Q: What does GGA-PBEsol give for a neutral Rb-on-Ca antisite in Rb2CaCl2I2 (space group #139) (35-atom supercell, elemental reference states)?
A: The formation energy is 4.27 eV.

Q: What does HSE06 hybrid DFT give for neutral interstitial Y in Y4AuAl3 (space group #123) (32-atom supercell, elemental reference states) (remark: doubtful: it includes the strain energy of another functional's geometry)?
A: The formation energy is 2.92 eV.

Task: estimate the GGA-PBEsol result for a neutral Mo vacancy (3-fold site) in Zr2Mo2C3 (space group #160) (28-atom supercell, elemental reference states).
Answer: formation energy 2.85 eV

Task: estimate the MS-PBEl result for a neutral Ba vacancy (9-fold site) in Ba5Al5P (space group P-6m2) (44-atom cell, from the pure elements) (remark: doubtful: it includes the strain energy of another functional's geometry).
Answer: formation energy 0.45 eV

Task: estimate the HSE06 hybrid DFT result for a neutral H interstitial defect in TiNb3C2N2 (space group #160) (32-atom supercell, elemental reference states) (remark: doubtful: it includes the strain energy of another functional's geometry).
Answer: formation energy 1.66 eV

Task: estimate the PET-OMat-S (machine-learned potential) result for a neutral Ti-on-Nb antisite in HfNb2Ti3C6 (space group #12) (36-atom supercell, elemental reference states).
Answer: formation energy -0.53 eV

Q: What does r2SCAN-L give for a neutral Co vacancy in SrCo6S8 (space group #148) (30-atom supercell, elemental reference states) (remark: doubtful: it includes the strain energy of another functional's geometry)?
A: The formation energy is 1.13 eV.

Q: What does GGA-PBEsol give for a neutral Pb-on-Se antisite (next to 6 Pb) in Pb4SnS3Se2 (space group #44) (30-atom supercell, elemental reference states)?
A: The formation energy is 2.86 eV.

Task: estimate the r2SCAN+rVV10 result for a neutral Nb-on-Co antisite (site 2 of 2) in TiTaNb2Co8 (space group #115) (24-atom supercell, elemental reference states) (remark: doubtful: it includes the strain energy of another functional's geometry).
Answer: formation energy 0.62 eV

Task: estimate the optPBE-vdW result for a neutral Ge vacancy (next to 3 Si and 1 Sn) in Sn2Si2CGe3 (space group #35) (32-atom supercell, elemental reference states) (remark: doubtful: it includes the strain energy of another functional's geometry).
Answer: formation energy 2.19 eV

Q: What does HSE06 hybrid DFT give for a neutral La vacancy in CaLaRh2 (space group #123) (32-atom supercell, elemental reference states) (remark: doubtful: it includes the strain energy of another functional's geometry)?
A: The formation energy is 3.89 eV.

Q: What does GGA-PBEsol give for a neutral Pd vacancy (5-fold site) in Ba2CaPd3Bi4 (space group #115) (30-atom supercell, elemental reference states)?
A: The formation energy is 0.95 eV.